transition-state theory on r2SCAN+rVV10 predicts that (cyclopentadienyl)tris(dimethylamido)hafnium adsorbed on a full inhibitor layer of 3-hexyne (bound by hexyne → C6H9* + ½ H2; 3.2 per nm²), less one molecule per cell, on bare Ru(0001) (1.57 nm² cell, gas at 10 Pa) (remark: not checked against measurements; with estimated vibrations) has a lg θeq for molecular adsorption at 250 °C, with no reactions considered of -8.7.

transition-state theory on r2SCAN+rVV10 gives RuO4 adsorbed on a full inhibitor layer of butyltrihydroxysilane (bound by Si(nBu)(OH)3 + H* → SiC4H11O2* + H2O; 2.8 per nm²), less one molecule per cell, on amorphous SiO2 with 4.1×10¹⁴ OH/cm² (1.45 nm² cell, gas at 10 Pa) (remark: not checked against measurements; one patch of a glass that a learned potential made; the slab has a lower form; with estimated vibrations) a lg θeq for molecular adsorption at 250 °C, with no reactions considered of -5.1.

transition-state theory on rev-vdW-DF2//r2SCAN+rVV10 gives (2,4-dimethylpentadienyl)(ethylcyclopentadienyl)ruthenium adsorbed on a full inhibitor layer of aniline (bound by aniline → C6H6N* + ½ H2; 4.5 per nm²) on TiN(100) (clean surface) (1.78 nm² cell, gas at 10 Pa) (remark: not checked against measurements; its electronic state is in doubt; with estimated vibrations) a lg θeq for molecular adsorption at 250 °C, with no reactions considered of -11.3.

transition-state theory on r2SCAN+rVV10 gives (tert-butylimido)tris(dimethylamido)tantalum adsorbed on bare W(110) (1.13 nm² cell, gas at 10 Pa) a lg θeq for molecular adsorption at 250 °C, with no reactions considered of 0.0.

transition-state theory on HSE06-D3(BJ)//r2SCAN+rVV10 gives bis(ethylbenzene)molybdenum adsorbed on a full inhibitor layer of aniline (bound by aniline + OH* → C6H6N* + H2O; 4.5 per nm²), less one molecule per cell, on amorphous Al2O3 with 7.2×10¹⁴ OH/cm² (1.11 nm² cell, gas at 10 Pa) (remark: not checked against measurements; one patch of a glass that a learned potential made; the slab has a lower form; with estimated vibrations) a lg θeq for molecular adsorption at 250 °C, with no reactions considered of -6.0.

transition-state theory on r2SCAN+rVV10 predicts that tricarbonyl(trimethylenemethane)ruthenium adsorbed on OH-covered Cu2O(100) (5.6 bridging OH per nm²), a model for native Cu oxide (1.43 nm² cell, gas at 10 Pa) (remark: not checked against measurements) has a lg θeq for molecular adsorption at 250 °C, with no reactions considered of -6.9.

transition-state theory on optB88-vdW//r2SCAN+rVV10 gives bis(ethylbenzene)molybdenum adsorbed on a full inhibitor layer of butanethiol (bound by BuSH → C4H9S* + ½ H2; 5.9 per nm²), less one molecule per cell, on bare Mo(110) (1.54 nm² cell, gas at 10 Pa) (remark: not checked against measurements; a structure isn't fully relaxed; with estimated vibrations) a lg θeq for molecular adsorption at 250 °C, with no reactions considered of -7.1.

transition-state theory on optB88-vdW//r2SCAN+rVV10 gives HfI4 adsorbed on a full inhibitor layer of ethanol (bound by EtOH → C2H5O* + ½ H2; 4.7 per nm²) on clean copper (111) surface (1.48 nm² cell, gas at 10 Pa) (remark: not checked against measurements; with estimated vibrations) a lg θeq for molecular adsorption at 250 °C, with no reactions considered of -8.9.

transition-state theory on r2SCAN+rVV10 predicts that tricarbonyl(trimethylenemethane)ruthenium adsorbed on a full inhibitor layer of pivalic acid (bound by tBuCOOH + NH2* → C5H9O2* + NH3; 3.4 per nm²), less one molecule per cell, on amorphous Si3N4 with 4.3×10¹⁴ cm⁻² NH2 and 4.3×10¹⁴ cm⁻² NH (1.16 nm² cell, gas at 10 Pa) (remark: not checked against measurements; one patch of a glass that a learned potential made; the slab has a lower form; with estimated vibrations) has a lg θeq for molecular adsorption at 250 °C, with no reactions considered of -7.5.

transition-state theory on HSE06-D3(BJ)//r2SCAN+rVV10 gives SiH4 adsorbed on Si(100)-(2×1), with one Cl on each dimer atom (1.18 nm² cell, gas at 10 Pa) (remark: not checked against measurements) a lg θeq for molecular adsorption at 250 °C, with no reactions considered of -7.9.

transition-state theory on optB88-vdW//r2SCAN+rVV10 gives HfCl4 adsorbed on a full inhibitor layer of iodoethane (bound by EtI → C2H5* + I*; 1.7 per nm²) on amorphous HfO2 with 6.7×10¹⁴ OH/cm² (1.19 nm² cell, gas at 10 Pa) (remark: not checked against measurements; one patch of a glass that a learned potential made; with estimated vibrations) a lg θeq for molecular adsorption at 250 °C, with no reactions considered of 0.0.